crystal	space group	system	functional	net magnetic moment of the simulation cell (spin only) [Bohr magnetons]	max. atomic spin moment ms [Bohr magnetons]
Cs2SnCl3Br	I4mm	In_Sn, 1/5 substitution	r2SCAN+D3(BJ)	0.999	0.322
Ba2UCuO6	I4/m	H_O (4-fold site), 1/18 substitution	GGA-PBEsol	2	0.469